Simulation summary

RPBE predicts that rock salt LiBr in Fm-3m has an electronic permittivity of 3.25. In experiments on it, the electronic permittivity is 3.2 (from n squared). HSE06+D3 gives LiNb3O8 in P21/c an electronic permittivity of 4.82.